Computed values

crystal	symmetry	case	method	remark	result	measured
V3MoC4	P4/mmm	-	DFT-HSE06	-	volume 9.1 Å³ per atom	-
Sc3Cu	Pm-3m	-	optB88-vdW	-	E_f 0.01 eV/atom	-
Ti6CoZn	I4/mmm	-	DFT-PBEsol	-	volume 15.2 Å³ per atom	-
LaMnNP	P4/nmm	-	N12-SX	-	maximum atom-resolved spin moment 1.774 μ_B	-
BaCu4Se3	Cmcm	-	DFT-PBEsol	-	density of states N(E) averaged over approximately E_F ± 0.4 eV 0.086 states/eV per atom	-
CaCoSn	P4/nmm	-	DFT-PBEsol	-	cell length a 4.367 angstrom; c-axis length 6.780 angstrom; density 5.593 g/cm3; average nearest-neighbor distance ⟨d_NN⟩ 2.706 angstrom	-
bcc Ar	-	-	HSE06+D3	-	volume 43.4 Å³ per atom	-
Na2AgAsS4	I-4	-	DFT-PBEsol	-	calculated energy gap 1.16 eV	-
NaLaRuH6	F-43m	-	DFT-PBEsol	-	hole eff. mass (directional harmonic avg.) 2.798 m_0; Hill-averaged shear modulus G_H 36.05 GPa; aggregate Young's modulus Y (VRH) 90.80 GPa; C11 114.3 GPa; C12 37.13 GPa	-
LaNiSb	P6_3/mmc	-	PET-OMat-S (machine-learned potential)	-	E_f -0.87 eV/atom	-
Ca2MgAuN	P4/mmm	on the lattice of Ca2MgZnN	DFT-r2SCAN	-	density of states N(E) averaged over approximately E_F ± 0.2 eV 0.505 states/eV per atom; Hill-averaged shear modulus G_H 33.36 GPa; aggregate Young's modulus Y (VRH) 84.28 GPa; C11 108.6 GPa; C12 22.83 GPa; C13 37.37 GPa	-
Au3AgIn3Sb2	I-4m2	-	optB88-vdW	doubtful: it includes the strain energy of another functional's geometry	E_f -0.08 eV/atom	-
Al2TaC2	Immm	-	HISS	-	compression modulus 208 GPa	-
ZnTl3AsSe4	P1	-	DFT-HSE06	-	calculated E_g^dir 0.766 eV	-
Al2Te2S3	C2/m	-	PBEsol+D3	doubtful: it relaxed to a cell whose proportions differ from the given one's by over 8%	E_f -0.61 eV/atom	-
Kr	Fm-3m	-	HSE06+BSE	doubtful: the result may owe much to the strain of another method's geometry	binding energy E_b of the lowest-energy direct exciton 2.051 eV; refractive index n at 589 nm with electron-hole interaction 1.469	Kr (fcc, Fm-3m): exciton binding energy 1.53 eV (Wannier series Rydberg, fitted for n >= 2); Kr (solid, Fm-3m): refractive index 1.346 (at 546.1 nm, solid at the triple point)
CsUTiTe5	Pmma	-	AM05	-	density of states N(E) averaged over approximately E_F ± 0.4 eV 0.996 states/eV per atom; spin polarisation in the vicinity of the Fermi level 60.87 %; maximum atom-resolved spin moment 1.720 μ_B	-
Nb2Mo2CN3	P3m1	at 1.5 GPa	DFT (LDA)	-	calculated energy gap 0.00 eV	-
Pb3CdSe4	Amm2	at 3 GPa	DFT (LDA)	-	volume 24.1 Å³ per atom	-
Si2H4O2SSe	Pc	at 1 GPa	r2SCAN+D3(BJ)	doubtful	electron band mass 2.03 m_0	-
Ag2HfSO6	Fm-3m	at 2.5 GPa	DFT-HSE06	-	electron band mass 0.34 m_0	-
Li2O	Pnma	+3% biaxial strain in the (100) plane, other dimensions held	DFT-HSE06	-	electron band mass 0.73 m_0	-
rock-salt VN	Fm-3m	at 8 GPa	HSEsol	-	density of states N(E) averaged over approximately E_F ± 0.2 eV 0.598 states/eV per atom; average electron speed at the Fermi level 6.289 10⁵ m/s	-
Sc5Ag4Sn	P4/mmm	-	DFT-r2SCAN	-	density 6.266 g/cm3; average nearest-neighbor distance ⟨d_NN⟩ 2.969 angstrom; cell length a 3.448 angstrom; c-axis length 17.28 angstrom; Sn-site bond length averaged over the 14 nearest neighbours 3.269 angstrom	-
Ga2Al2BP5	R3m	-	PET-OMAD-S (machine-learned potential)	without LO-TO splitting	maximum zone-center phonon frequency (no LO-TO splitting) 710 1/cm	-
Sc2Al3SiGe	P-1	P-1 order with 0% unlike pairs	DFT-HSE06	-	density of states N(E) averaged over approximately E_F ± 0.4 eV 0.249 states/eV per atom	-
TiW2CrN2	P4mm	-	MACE-MPA-0 (machine-learned potential)	-	Hill-averaged shear modulus G_H 107.8 GPa; aggregate Young's modulus Y (VRH) 286.7 GPa; C11 427.3 GPa; C12 266.1 GPa; C13 181.0 GPa; C33 429.9 GPa	-
Sr2ZrO2Se2	I4/mmm	-	DFT-HSE06	-	E_f -2.68 eV/atom	-
Co3AgAl4	P4/mmm	at 6 GPa	AM05	-	density of states N(E) averaged over approximately E_F ± 0.2 eV 0.476 states/eV per atom	-
Nb3SnO8	P2	-	DFT (LDA)	-	density of states N(E) averaged over approximately E_F ± 0.4 eV 0.397 states/eV per atom	-
Ag12Sn3Au	Fmm2	-	DFT-r2SCAN	-	E_f 0.00 eV/atom	-
Cu2CrSnSe4	I-42m	-	DFT-r2SCAN	-	volume 23.5 Å³ per atom	-